First-principles data

oxygen vacancy (V_O) close to the interface between amorphous La2O3 and amorphous SiO2, 1.8 Å deep in a-La2O3, measured from interface 1; DFT (r2SCAN) (remark: one site in one model; one charge is only metastable; the glass itself may hold the carrier; the defect moves or rebonds away from this site; a nearby site is lower; a lower state of another sort isn't counted; a lower structure may be missing; the same calculation in HSE06 missed its lab check); +2/+1 trap level above the valence band edge of amorphous La2O3 3.79 eV